Pd₁₃Si₂ [P1̄, #2] by DFT-r2SCAN -> density 10.84 g/cm3, decomposition energy (negative if stable) 33 meV/atom, cohesive energy of the solid 4.47 eV/atom, D(E_F) 0.53 per eV per atom
Mg₄Mo₃O₁₂ [Pnma, #62] by r²SCAN+U -> density 4.12 g/cm3, decomposition energy (negative if stable) 58 meV/atom
TiFe₂Al₅ [I4/mmm, #139] by DFT-r2SCAN -> density 4.33 g/cm3, decomposition energy (negative if stable) 22 meV/atom, cohesive energy of the solid 4.32 eV/atom, D(E_F) 0.47 per eV per atom
Zn₈Ti₆GeOsN₁₆ [P1, #1], nonmagnetic calculation by r²SCANh -> density 5.65 g/cm3
BaMgO2 [P3121] by DFT-r2SCAN -> density 4.74 g/cm3, decomposition energy (negative if stable) 56 meV/atom, cohesive energy of the solid 5.17 eV/atom
Cu₂₇Se₂₀ [P4̄, #81] by r²SCAN+rVV10 -> density 6.42 g/cm3, decomposition energy (negative if stable) 19 meV/atom, cohesive energy of the solid 3.69 eV/atom, D(E_F) 0.58 per eV per atom
LiSc₃Se₄ [I4/mmm, #139] by r²SCAN+rVV10 -> density 4.76 g/cm3, decomposition energy (negative if stable) 6 meV/atom, cohesive energy of the solid 4.99 eV/atom, D(E_F) 0.42 per eV per atom
Cu₅Zn₄Te₃O₁₈ [C2/c, #15] by DFT-r2SCAN -> density 6.17 g/cm3, decomposition energy (negative if stable) 31 meV/atom, cohesive energy of the solid 3.89 eV/atom
SrNi₂Si [Pmmn, #59] by DFT-r2SCAN -> density 5.27 g/cm3, decomposition energy (negative if stable) -51 meV/atom, cohesive energy of the solid 4.45 eV/atom, D(E_F) 0.33 per eV per atom
CuAlSnSe₄ [I4̄, #82] by DFT-r2SCAN -> density 4.96 g/cm3, decomposition energy (negative if stable) 5 meV/atom, cohesive energy of the solid 3.59 eV/atom
NiInSb [F4̄3m, #216] by r²SCAN+rVV10 -> density 8.26 g/cm3, decomposition energy (negative if stable) 48 meV/atom, cohesive energy of the solid 3.64 eV/atom, D(E_F) 0.34 per eV per atom
Sc₄Ge₃ [I4̄3d, #220] by DFT-r2SCAN -> density 4.69 g/cm3, decomposition energy (negative if stable) -3 meV/atom, cohesive energy of the solid 4.89 eV/atom, D(E_F) 0.11 per eV per atom
ordered CuAlSe₁.₅S₀.₅ [C2, #5] by r²SCAN+rVV10 -> density 4.55 g/cm3, decomposition energy (negative if stable) 4 meV/atom, cohesive energy of the solid 4.16 eV/atom
Rb₂Zn₃SiAs₄ [C222, #21] by r²SCAN+rVV10 -> density 4.85 g/cm3, decomposition energy (negative if stable) -4 meV/atom, cohesive energy of the solid 2.83 eV/atom
AgAl₅ [P3̄m1, #164] by DFT-r2SCAN -> density 4.16 g/cm3, decomposition energy (negative if stable) 15 meV/atom, cohesive energy of the solid 3.47 eV/atom, D(E_F) 0.36 per eV per atom
Ag₈Cu₈Zn₇ZrSn₈Se₃₂ [I4̄, #82] by r²SCAN+rVV10 -> density 5.69 g/cm3, decomposition energy (negative if stable) 61 meV/atom, cohesive energy of the solid 3.41 eV/atom, D(E_F) 0.13 per eV per atom
Cs₂AgVS₄ [Fddd, #70] by r²SCAN+rVV10 -> density 3.79 g/cm3, decomposition energy (negative if stable) -38 meV/atom, cohesive energy of the solid 3.91 eV/atom
Ce₄Pd₃Sb₈ [P4̄m2, #115] by DFT-r2SCAN -> density 7.87 g/cm3, decomposition energy (negative if stable) 4 meV/atom, cohesive energy of the solid 4.18 eV/atom, D(E_F) 0.60 per eV per atom
ordered AgAlTe₀.₅Se₁.₅ [C2, #5] by DFT-r2SCAN -> density 5.06 g/cm3, decomposition energy (negative if stable) 13 meV/atom, cohesive energy of the solid 3.50 eV/atom
LaPd₃Si₂ [C2/m, #12] by DFT-r2SCAN -> density 8.05 g/cm3, decomposition energy (negative if stable) 7 meV/atom, cohesive energy of the solid 5.16 eV/atom, D(E_F) 0.44 per eV per atom
KCo2In9 [P6/mmm] by r²SCAN+rVV10 -> density 7.17 g/cm3, decomposition energy (negative if stable) -3 meV/atom, cohesive energy of the solid 3.01 eV/atom, D(E_F) 0.21 per eV per atom
La₅IrPb₂ [Pbam, #55] by r²SCAN+rVV10 -> density 8.38 g/cm3, decomposition energy (negative if stable) -31 meV/atom, cohesive energy of the solid 5.14 eV/atom, D(E_F) 0.91 per eV per atom
Ba₂₄NiV₇O₄₀ [I4̄m2, #119] by r²SCAN+U -> density 5.76 g/cm3
NaFe₆Ge₆ [Immm, #71] by DFT-r2SCAN -> density 7.30 g/cm3, decomposition energy (negative if stable) 28 meV/atom, cohesive energy of the solid 4.08 eV/atom, D(E_F) 0.37 per eV per atom